formula; symmetry; functional; permittivity at 633 nm (ε1); permittivity at 633 nm (ε2)
AgMnZr2; P4/mmm, #123; r²SCAN; -8.1; 25
Al16Mg6Ni7; Fm-3m, #225; r²SCAN; -5.7; 28
SrYNi2Ge4; Amm2; r²SCAN; 2.4; 13
Au3Sr; Pnma, #62; r²SCAN; -4.7; 12
Cu4Zn; C2/m; r²SCAN; -13; 3.6
Mo3Ni2N; P4132; r²SCAN; 0.54; 39
Ca2PdGe; P21/m; r²SCAN; -2.0; 14
GaMgSr; P4/nmm, #129; r²SCAN; -5.0; 25
Ag4CuPd7; P-3m1, #164; r²SCAN; -9.1; 16
CaLa2Pd4Sb3; P-4m2; r²SCAN; 4.0; 17
Al8Ir2Mo; Immm, #71; r²SCAN; 13; 13
Ag2GeInS4; I-4, #82; r²SCAN; 6.3; 2.5
As3Rh6SbSr; P-6m2, #187; r²SCAN; 5.9; 22
Cu2Ga4La3; C2/m, #12; r²SCAN; 0.61; 16
Th3Tl5; Cmcm, #63; r²SCAN; -2.3; 26
AlCaGa2Pt; Imm2, #44; r²SCAN; -12; 22